- La1 Pd1 Sb1 (P63/mmc): r2SCAN enthalpy of formation -1.27 eV per atom
- Ag1 La2 Li1 O2 Se2 (P-4m2): MACE-MPA-0 (machine-learned potential) enthalpy of formation -2.31 eV per atom
- ordered Cs0.5Rb0.5CuF3 (I422): HSE06 enthalpy of formation -2.10 eV per atom
- Ga2In2Se3Te3 (P2/m): rVV10 enthalpy of formation -0.30 eV per atom
- Hf3 O8 Sn1 (P-4m2): SCAN (remark: doubtful: it includes the strain energy of another functional's geometry) enthalpy of formation -3.35 eV per atom
- Au4 Pd1 Y1 (Cmcm): r2SCAN enthalpy of formation -0.56 eV per atom
- N3 W1 Y1 (C2/m): MACE-MPA-0 (machine-learned potential) (remark: doubtful: it relaxed to a cell whose proportions differ from the given one's by over 8%) enthalpy of formation -1.03 eV per atom
- RuCu3Ti5 (I-4m2): r2SCAN enthalpy of formation 0.35 eV per atom
- Ag1 Au1 Cs2 S2 (P-6m2): r2SCAN enthalpy of formation -0.77 eV per atom
- rock-salt InP (Fm-3m): PBEsol enthalpy of formation -0.04 eV per atom; vs measured: InP (F-43m): formation enthalpy -88.7 kJ/mol (298 K)
- Hg2SeTe (C2): SevenNet-l3i5+D3(BJ) (machine-learned potential) enthalpy of formation -0.13 eV per atom
- Hf2GeSiO8 (P2/m): LDA (remark: doubtful: it includes the strain energy of another functional's geometry) enthalpy of formation -3.07 eV per atom